Computed values

| Formula | Symmetry | Theory | Volume [Å³ per atom] |
|---|---|---|---|
| Sn2S2SeTe | P1 | r2SCAN+D3(BJ) | 26.3 |